Calculated properties

(100)-oriented NiRhMo₂ surface (I4/mmm), 7.5 Å thick layer by r2SCAN -> work function 4.36 eV
CsCl-type InPd, lutetium atom occupying an indium lattice site (LuIn), on 1 of 16 sublattice sites by PBEsol -> substitution energy -1.21 eV
A15 PtCr₃ (Pm-3n), rhenium atom occupying a platinum lattice site (RePt), 25% Re doping by r2SCAN -> lattice constant a 4.639 Å, mean distance from the doped site to its 12 nearest neighbours 2.557 Å, change in volume per atom 0.209 %
NiTeO₂ (P1) by PBEsol -> largest spin moment on one atom 1.095 μB